otherwise H-terminated Si(001)-2×1, band of the antisymmetric Sn-H stretch of SnH3 bonded to Ge (2 modes per cell) at the reacting site after the step SnH4(g) → SnH3* + H* (at the two atoms of one dimer (bare Ge and bare Ge)), 2.4 nm² cell; DFT (PBEsol) (remark: not checked against measurements; the product may have lower forms; rough, from few k-points); infrared band strength per cell, summed over the two in-plane axes 350 km/mol
SiO2(101) (α-cristobalite, 4.9 single silanols/nm²), band of the umbrella of CH3 bonded to O (mixed with the antisymmetric deformation of CH3 bonded to O; 3 modes per cell) at the reacting site after the step O-H* + Si(nPr)(OMe)3 → O-Si(nPr)(OMe)2* + MeOH, 1.6 nm² cell; DFT (PBEsol) (remark: not checked against measurements; the product may have lower forms; rough, from few k-points); infrared band strength per cell, summed over the two in-plane axes 4.8 km/mol